Computed values

compound; space group; system; functional; remark; strain normal to the (110) plane [%]
BaPdF4; I4/mcm; -0.75% biaxial strain in the (110) plane; DFT (PBE); -; 0.732
zirconium germanate (ZrGeO4); I-4m2; +1.5% biaxial strain in the (110) plane; DFT-LDA; -; -1.766
niobium phosphide (NbP); I41md; +3% biaxial strain in the (110) plane; DFT (PBE); -; -1.215
Mg3FeTe4; P-4m2; +3.6% biaxial strain in the (110) plane; DFT-LDA; -; -5.345
Sr2NbTiO6; P4/mmm; +3% biaxial strain in the (110) plane; DFT (PBEsol); -; -2.175
Ni6SbTe2; I4mm; -1% biaxial strain in the (110) plane; DFT-LDA; -; 1.319
Zn2SSe; P-4m2; +1.6% biaxial strain in the (110) plane; DFT (PBE); -; -1.860
W2Al; P42/mnm; +0.5% biaxial strain in the (110) plane; DFT (PBE); -; -0.354
WMoO6; P4/nmm; -0.5% biaxial strain in the (110) plane; DFT (PBEsol); -; 0.115
Cd3Hg2Se5; I-4m2; -1.2% biaxial strain in the (110) plane; DFT (PBEsol); -; 1.750
CaF2-type nickel disilicide; -; -1.6% biaxial strain in the (110) plane; DFT-LDA; doubtful; 1.665
B11 TiAg; -; -0.8% biaxial strain in the (110) plane; r2SCAN meta-GGA; -; 1.012
CoRuGeSi; P4mm; -3% biaxial strain in the (110) plane; DFT (PBEsol); -; 2.047
ScNbSn4; I422; +1.5% biaxial strain in the (110) plane; DFT (PBEsol); -; -0.996
K2HgO2; I4/mmm; -2% biaxial strain in the (110) plane; DFT (PBEsol); -; 1.239
Ruddlesden-Popper strontium orthostannate; I4/mmm; +1.6% biaxial strain in the (110) plane; r2SCAN meta-GGA; -; -1.206
Pt6AgIn; P4/mmm; -2% biaxial strain in the (110) plane; r2SCAN meta-GGA; -; 2.940
Hf3ZrO8; P-4m2; +3% biaxial strain in the (110) plane; DFT (PBE); -; -1.207
Sr3HfTiO7; I4mm; -1% biaxial strain in the (110) plane; r2SCAN meta-GGA; -; 0.692
Sc5In2N7; I4/mmm; -1% biaxial strain in the (110) plane; DFT (PBE); -; 0.704
Pb2HfZrO6; P4mm; -0.8% biaxial strain in the (110) plane; r2SCAN meta-GGA; -; 0.522
anatase titanium dioxide; -; -2% biaxial strain in the (110) plane; DFT (PBEsol); -; 2.190
W3MoO12; P4/mmm; -1% biaxial strain in the (110) plane; DFT-LDA; -; 0.801
β-tin; I41/amd; +1% biaxial strain in the (110) plane; DFT (PBEsol); -; -0.759